First-principles data

Within r²SCAN on HSE06 geometries, tantalum on the hafnium site adjacent to zirconium on the hafnium site in m-hafnium oxide (charge 0, spin 1/2, about C1 symmetry, nucleus: Hf with 7 O at 2.04 to 2.26 Å, 3.29 Å from the atom with the most spin) (remark: hardly checked against measurements for such a metal; the isotropic part lacks core polarization) is found to have a Hf-177 isotropic HFCC of 6.07 MHz and a ¹⁷⁷Hf anisotropic hyperfine parameter b (A∥ = a + 2b) of 0.22 MHz.
Carbon on the oxygen site adjacent to strontium on the hafnium site in HZO (No. 7) (polar orthorhombic phase, Hf and Zr in alternate (001) planes, charge +1, spin 1/2, on the O site with 2 Hf and 2 Zr at a mean 2.19 Å, about C1 symmetry, nucleus: Hf with 6 O at 2.04 to 2.18 Å and 1 C at 2.36 Å, 2.36 Å from the atom with the most spin) was studied in PBEsol on HSE06 geometries (remark: this charge is never the stable one; the isotropic part lacks core polarization), where its Hf-177 isotropic HFCC equals 5.00 MHz and its ¹⁷⁷Hf anisotropic hyperfine parameter b (A∥ = a + 2b) equals 3.87 MHz.
Within HSE06, hafnium on the lanthanum site adjacent to hafnium on the lanthanum site in hexagonal lanthanum oxide (No. 164) (charge +1, spin 1/2, about C1 symmetry, nucleus: Hf with 5 O at 2.02 to 2.12 Å, part of the defect and with the most spin) (remark: this charge is never the stable one; the isotropic part lacks core polarization) is found to have a Hf-177 isotropic HFCC of 11.4 MHz and a ¹⁷⁷Hf anisotropic hyperfine parameter b (A∥ = a + 2b) of 5.33 MHz.
Within HSE06, fluorine on the oxygen site adjacent to a hafnium vacancy defect in hafnon (hafnium silicate) (charge 0, spin 1/2, about C1 symmetry, nucleus: Hf with 8 O at 2.11 to 2.27 Å, 4.59 Å from the atom with the most spin) (remark: this charge is never the stable one; the isotropic part lacks core polarization) is found to have a Hf-177 isotropic HFCC of -1.36 MHz and a ¹⁷⁷Hf anisotropic hyperfine parameter b (A∥ = a + 2b) of -0.05 MHz.
Hafnium on the aluminum site adjacent to magnesium on the aluminum site in sapphire (alumina) (charge -1, spin 1/2, about C3 symmetry, nucleus: Hf with 6 O at 2.05 to 2.14 Å, part of the defect and with the most spin) was studied in HSE06 (remark: hardly checked against measurements for such a metal; the orbital term is left out, and may be large; the isotropic part lacks core polarization), where its Hf-177 isotropic HFCC equals 55.1 MHz and its ¹⁷⁷Hf anisotropic hyperfine parameter b (A∥ = a + 2b) equals 16.8 MHz.
Within DD-PBE0 on HSE06 geometries, calcium on the yttrium site adjacent to hafnium on the yttrium site in cubic yttrium oxide (charge +1, spin 1/2, on the Y site with 6 O at a mean 2.28 Å and the Y site with 6 O at a mean 2.28 Å, about C1 symmetry, nucleus: Hf with 6 O at 2.06 to 2.21 Å, part of the defect, 5.6 Å from the atom with the most spin) (remark: the isotropic part lacks core polarization) is found to have a Hf-177 isotropic HFCC of -0.07 MHz and a ¹⁷⁷Hf anisotropic hyperfine parameter b (A∥ = a + 2b) of 0.01 MHz.